Calculated properties

Within HSE06+D3, COTe (R3m, #160) (under 0.5 GPa) is found to have a lattice constant a of 6.760 Å, a lattice constant c of 6.224 Å, a density of 3.147 g/cm³, a mean distance to the nearest neighbour of 1.413 Å, a shortest distance from O to its first shell of neighbours of 1.157 Å and a longest distance from O to its first shell of neighbours of 1.157 Å.
Al3B3N3SbP2 (P31m, #157) (under biaxial strain of -0.75% in the (0001) plane) was studied in HSE06, where its lattice constant a equals 5.541 Å, its lattice constant c equals 5.456 Å, its density equals 3.881 g/cm³, its mean distance to the nearest neighbour equals 1.788 Å, its shortest distance from B to its first shell of neighbours equals 1.596 Å and its longest distance from B to its first shell of neighbours equals 1.596 Å.
Within r2SCAN, Cu6BiSbSe8 (Amm2, #38) (under biaxial strain of +1.2% in the (001) plane) is found to have a lattice constant a of 8.238 Å, a lattice constant b of 8.151 Å, a lattice constant c of 11.10 Å, a density of 5.989 g/cm³, a mean distance to the nearest neighbour of 2.432 Å and a shortest distance from Sb to its first shell of neighbours of 2.663 Å.
Within HSE06, langasite-type Ca3Al3Si2TaO14 is found to have a lattice constant a of 8.040 Å, a lattice constant c of 4.916 Å, a density of 3.996 g/cm³ and a mean distance to the nearest neighbour of 1.791 Å. As measured, it has a density of 4.04 g/cm³ (langasite type, single crystal, 298 K).
Ni2GeSi (Pmc21) was studied in r2SCAN, where its lattice constant a equals 3.377 Å, its lattice constant b equals 5.707 Å, its lattice constant c equals 5.229 Å, its density equals 7.188 g/cm³ and its mean distance to the nearest neighbour equals 2.292 Å.
Within PBEsol, Cs2NaSmCl6 (Fm-3m) (at 8 GPa) is found to have a lattice constant a of 9.997 Å, a density of 4.334 g/cm³, a mean distance to the nearest neighbour of 2.677 Å, a shortest distance from Cl to its first shell of neighbours of 2.451 Å, a longest distance from Cl to its first shell of neighbours of 2.547 Å and a change in volume of -19.51 %. In the lab, Cs2NaSmCl6 (cubic elpasolite, Fm-3m) at ambient pressure shows a = 10.834 Å (300 K).
Sr4SiGe3 (Cm, #8) was studied in r2SCAN, where its lattice constant a equals 9.662 Å, its lattice constant b equals 8.308 Å, its lattice constant c equals 6.172 Å, its density equals 4.345 g/cm³, its mean distance to the nearest neighbour equals 2.923 Å and its β of the conventional cell equals 113.0 °.
YTi2S4I (P4/mmm, #123) (under biaxial strain of -2% in the (001) plane) was studied in r2SCAN, where its lattice constant a equals 4.597 Å, its lattice constant c equals 9.536 Å, its density equals 3.624 g/cm³, its mean distance to the nearest neighbour equals 2.442 Å, its shortest distance from I to its first shell of neighbours equals 2.745 Å and its longest distance from I to its first shell of neighbours equals 2.745 Å.